Simulation summary

compound; space group; case; method; remark; result
YTi2Rh3(101) surface; P4/mmm, No. 123; 8.8 Å film; MS-PBEl; -; E_vac − E_F 3.4 eV
Hf2Zr3MoN6; P31m, No. 157; neutral Mo-on-Hf antisite, 36-atom cell, from the pure elements; HSE06 hybrid DFT; doubtful: it includes the strain energy of another functional's geometry; formation enthalpy 3.8 eV
Mg2ZnO3(010) surface; Ama2, No. 40; 7.9 Å film; r2SCAN+D3(BJ)-ATM; -; surface energy per unit area 1.0 J/m²
Ni4TeSSe6; Cm, No. 8; -; PBEsol+DMFT; -; "largest paramagnetic-state d-shell local moment at long times 0.086 μB; largest instantaneous d-shell moment m_inst 1.094 μB; mass enhancement m*/m 1.155"
Au2In; I4/mmm, No. 139; -; DFT (PBEsol); -; DOS near E_F (about ±0.4 eV) 0.327 states/eV per atom
Si6GeSn5; Cm, No. 8; neutral Si-site vacancy (site 4 of 6), 36-atom cell, from the pure elements; HSE06 hybrid DFT; doubtful: it includes the strain energy of another functional's geometry; formation enthalpy 1.1 eV
MgNi2Ga; P4/mmm; (110) surface, 8.3 Å film; HISS+SOC; doubtful; DOS near E_F (about ±0.2 eV) 0.301 states/eV per atom
ordered Sr0.5Ca0.5Te2; P4/nbm, No. 125; -; DFT (PBEsol); -; ΔH_f -1.1 eV per atom
ordered Sr0.75Ca0.25Al2; P3m1, No. 156; Ga-on-Al substitution (site 1 of 4), 1 in 24; r2SCAN meta-GGA; -; DOS near E_F (about ±0.4 eV) 0.452 states/eV per atom
Sc4Ru3Si(110) surface; P4/mmm, No. 123; 6.9 Å film; HSE06 hybrid DFT; -; E_vac − E_F 4.2 eV
Ni6In2C(111) surface; Fm-3m, No. 225; 4.3 Å film; r2SCAN+rVV10; -; E_vac − E_F 5.0 eV
Y4AsTe3; Cmmm, No. 65; P-on-As substitution, 1 in 4; HSE06 hybrid DFT; -; DOS near E_F (about ±0.4 eV) 0.362 states/eV per atom
Zn4S3Te; P-4m2; neutral S vacancy (site 2 of 2), 32-atom cell, from the pure elements; MACE-MPA-0 (machine-learned potential); -; formation enthalpy 3.6 eV
KCuCl2; R-3m; (10-10) surface, 9.8 Å film; DFT (PBEsol); -; "average nearest-neighbor distance ⟨d_NN⟩ 2.302 angstrom; film thickness (nucleus to nucleus) 8.267 angstrom; shortest interatomic distance d_min 2.054 angstrom"
Cs2AuH5; I4mm, No. 107; -; SevenNet-l3i5 (machine-learned potential); -; ΔH_f -0.1 eV per atom
V8Au(100) surface; I4/mmm, No. 139; 8.9 Å film; DFT (PBEsol); -; E_vac − E_F 3.8 eV